Calculated properties

Formula, Space group, Method, Remark, Energy of mixing from Ag3SbO4 and Na3SbO4 in the P4122 structure [meV/atom]
Ag11NaSb4O16, No. 3, HSE06, doubtful: the cell and its end members may not have kept one structure, -0.962